Simulation summary

Within LDA, AlAg4Sc5 in P4/mmm (+1.5% (100) biaxial strain) is found to have a calculated electronic band gap of 0.00 eV.
Within r2SCAN, In5AlAs3Sb3 in Amm2 is found to have a calculated electronic band gap of 0.00 eV.
WMo2Se2Te4 in P-6m2 was studied in rev-vdW-DF2, where its calculated electronic band gap equals 0.63 eV.
SnCr2C in R3m was studied in PBEsol+SOC, where its calculated electronic band gap equals 0.00 eV.
Sc2GeSe in Cmcm (with the lattice vectors of Sc2SiSe) was studied in PBEsol, where its calculated electronic band gap equals 0.00 eV.
Bi3NbO7 in C2221 was studied in DD-RSH-CAM, where its calculated electronic band gap equals 3.42 eV.
Within PBEsol, SnPb4S2Se3 in R-3m (+1% (0001) biaxial strain) is found to have a calculated electronic band gap of 0.00 eV.
Within HSE06, titanium monoselenide (TiSe) in P-6m2 (with the lattice vectors of ZrSe) is found to have a calculated electronic band gap of 0.00 eV.
CuAg3Mo2Te8 in F222 (+2% biaxial strain in the (010) plane) was studied in GW (G0W0@r2SCAN), where its calculated electronic band gap equals 0.86 eV.
ordered AlCl0.5Br2.5 in Pm was studied in evGW0@r2SCAN (remark: doubtful: differences from other cells or methods may come from unequal k-meshes, smearings or other settings), where its calculated electronic band gap equals 7.12 eV.
Within evGW0@r2SCAN, lithium hexafluorostannate (Li2SnF6) in P321 (+1% (10-10) biaxial strain) is found to have a calculated electronic band gap of 10.69 eV.
MoTaN2 in P-6m2 was studied in PBEsol+DMFT, where its calculated electronic band gap equals 0.00 eV.
Within HSE06, an isolated sheet of ordered Hf0.75Ti0.25S2 (both in-plane lattice constants changed by +3%) is found to have a calculated electronic band gap of 1.81 eV.
Within r2SCAN, Re5V4 in I4/mmm is found to have a calculated electronic band gap of 0.00 eV.
vacancy-ordered double perovskite rubidium hexachloroplatinate in Fm-3m (biaxially strained by +1% in the (001) plane, cell otherwise fixed) was studied in DD-RSH-CAM, where its calculated electronic band gap equals 5.03 eV.
Zn2Ni2PtIrTi2 in P-4m2 was studied in SOGGA, where its calculated electronic band gap equals 0.00 eV.